Q: What does DFT (PBEsol) give for germanium hopping between interstitial positions in hafnon (hafnium silicate) (path: the lowest for long-range travel along one line, charge +4) (remark: depends on the cell's size; a rival form or path lies close; not checked against measurements)?
A: The migration volume (positive if pressure raises the barrier) is -0.6 Å^3, the rate of change of the diffusion barrier with equibiaxial tensile strain in the (001) plane is 3 meV/%, the lower limit over orientations of the slope of hopping barrier versus tensile strain, uniaxial loading along [100] is -27 meV/% and the upper limit over orientations of the slope of hopping barrier versus tensile strain, uniaxial loading along [100] is 30 meV/%.

Q: What does DFT (PBEsol) give for the zirconium–vacancy pair moving on the germanium sublattice in tetragonal germanium dioxide (path: the lowest for long-range travel along one line, charge -4) (remark: a rival form or path lies close; not checked against measurements)?
A: The migration volume (positive if pressure raises the barrier) is 0.3 Å^3, the rate of change of the diffusion barrier with equibiaxial tensile strain in the (001) plane is 109 meV/%, the lower limit over orientations of the slope of hopping barrier versus tensile strain, uniaxial loading along [100] is -26 meV/% and the upper limit over orientations of the slope of hopping barrier versus tensile strain, uniaxial loading along [100] is 80 meV/%.

Q: What does DFT (PBEsol) give for the gold–vacancy pair moving on the aluminum sublattice in face-centered cubic aluminum (path: the lowest for long-range travel) (remark: a rival form or path lies close; this method missed its lab check)?
A: The migration volume (positive if pressure raises the barrier) is 3.8 Å^3, the dE_m/dε for in-plane biaxial strain, (111) plane (ε > 0 in tension, min. over orientations) is -32 meV/%, the biaxial strain sensitivity of the activation energy for migration, (111) plane, tension positive, signed maximum over orientations is -3 meV/%, the lower limit over orientations of the slope of hopping barrier versus tensile strain, uniaxial loading along [100] is -41 meV/% and the upper limit over orientations of the slope of hopping barrier versus tensile strain, uniaxial loading along [100] is 12 meV/%.

Task: estimate the DFT (PBEsol) result for Br migration by the interstitial mechanism in wurtzite BeO (P63mc) (path: the lowest for long-range travel within one plane, charge +1) (remark: a rival form or path lies close; not checked against measurements).
Answer: migration volume (positive if pressure raises the barrier) -0.9 Å^3, rate of change of the diffusion barrier with equibiaxial tensile strain in the (001) plane -13 meV/%, lower limit over orientations of the slope of hopping barrier versus tensile strain, uniaxial loading along [100] -59 meV/% and upper limit over orientations of the slope of hopping barrier versus tensile strain, uniaxial loading along [100] 25 meV/%

Q: What does DFT (PBEsol) give for bromine hopping between interstitial positions in rhombohedral lanthanum aluminate (path: the lowest for long-range travel, charge +1) (remark: rough, as the host's stress is far from linear; a rival form or path lies close; an unconfirmed saddle; depends on the cell's size; not checked against measurements)?
A: The migration volume (positive if pressure raises the barrier) is -0.5 Å^3, the rate of change of the diffusion barrier with equibiaxial tensile strain in the (001) plane is 194 meV/%, the lower limit over orientations of the slope of hopping barrier versus tensile strain, uniaxial loading along [100] is -74 meV/% and the upper limit over orientations of the slope of hopping barrier versus tensile strain, uniaxial loading along [100] is 92 meV/%.

Task: estimate the DFT (PBEsol) result for nickel hopping between interstitial positions in cuprite (cuprous oxide) (path: the lowest for long-range travel, charge +1) (remark: a rival form or path lies close; not checked against measurements).
Answer: migration volume (positive if pressure raises the barrier) -6.9 Å^3

Q: What does DFT (PBEsol) give for Br migration by the interstitial mechanism in zinc-blende GaAs (F-43m) (path: the lowest for long-range travel, charge +1) (remark: the same calculation in r2SCAN missed its lab check)?
A: The migration volume (positive if pressure raises the barrier) is 5.0 Å^3, the dE_m/dε for in-plane biaxial strain, (001) plane (ε > 0 in tension, min. over orientations) is -67 meV/%, the biaxial strain sensitivity of the activation energy for migration, (001) plane, tension positive, signed maximum over orientations is 63 meV/%, the lower limit over orientations of the slope of hopping barrier versus tensile strain, uniaxial loading along [110] is -36 meV/% and the upper limit over orientations of the slope of hopping barrier versus tensile strain, uniaxial loading along [110] is 35 meV/%.

Q: What does DFT (PBEsol) give for argon hopping between interstitial positions in zinc blende indium phosphide (path: the lowest for long-range travel, charge 0) (remark: a rival form or path lies close; the same calculation in r2SCAN missed its lab check)?
A: The migration volume (positive if pressure raises the barrier) is 5.3 Å^3, the dE_m/dε for in-plane biaxial strain, (001) plane (ε > 0 in tension, min. over orientations) is -39 meV/%, the biaxial strain sensitivity of the activation energy for migration, (001) plane, tension positive, signed maximum over orientations is -10 meV/%, the lower limit over orientations of the slope of hopping barrier versus tensile strain, uniaxial loading along [110] is -51 meV/% and the upper limit over orientations of the slope of hopping barrier versus tensile strain, uniaxial loading along [110] is 23 meV/%.

Task: estimate the RPBE result for the chromium–vacancy pair moving on the tantalum sublattice in α-tantalum (path: the lowest for long-range travel) (remark: the same calculation in PBEsol missed its lab check).
Answer: migration volume (positive if pressure raises the barrier) 3.6 Å^3, dE_m/dε for in-plane biaxial strain, (110) plane (ε > 0 in tension, min. over orientations) -45 meV/%, biaxial strain sensitivity of the activation energy for migration, (110) plane, tension positive, signed maximum over orientations -37 meV/% and dE_m/dε (uniaxial stress ∥ [100], tensile ε > 0) -10 meV/%

Q: What does r2SCAN meta-GGA give for cobalt hopping between interstitial positions in periclase (magnesium oxide) (path: the lowest for long-range travel, charge +1) (remark: a rival form or path lies close; not checked against measurements)?
A: The migration volume (positive if pressure raises the barrier) is 0.7 Å^3.

Task: estimate the r2SCAN meta-GGA result for the titanium–vacancy pair moving on the zinc sublattice in zinc blende ZnS (No. 216) (path: the lowest for long-range travel, charge 0) (remark: a rival form or path lies close; not checked against measurements).
Answer: migration volume (positive if pressure raises the barrier) 4.3 Å^3, dE_m/dε for in-plane biaxial strain, (001) plane (ε > 0 in tension, min. over orientations) -43 meV/%, biaxial strain sensitivity of the activation energy for migration, (001) plane, tension positive, signed maximum over orientations 36 meV/%, lower limit over orientations of the slope of hopping barrier versus tensile strain, uniaxial loading along [110] -23 meV/% and upper limit over orientations of the slope of hopping barrier versus tensile strain, uniaxial loading along [110] 43 meV/%

Task: estimate the r2SCAN meta-GGA result for cobalt hopping between interstitial positions in θ-alumina (path: the lowest for long-range travel along one line, charge 0) (remark: a rival form or path lies close; not checked against measurements).
Answer: migration volume (positive if pressure raises the barrier) 0.1 Å^3

Task: estimate the HSE06 hybrid DFT result for gold hopping between interstitial positions in zinc blende gallium phosphide (path: the lowest for long-range travel, charge +1) (remark: a rival form or path lies close; not checked against measurements).
Answer: migration volume (positive if pressure raises the barrier) -1.2 Å^3, dE_m/dε for in-plane biaxial strain, (001) plane (ε > 0 in tension, min. over orientations) -3 meV/%, biaxial strain sensitivity of the activation energy for migration, (001) plane, tension positive, signed maximum over orientations 13 meV/%, lower limit over orientations of the slope of hopping barrier versus tensile strain, uniaxial loading along [110] -53 meV/% and upper limit over orientations of the slope of hopping barrier versus tensile strain, uniaxial loading along [110] 50 meV/%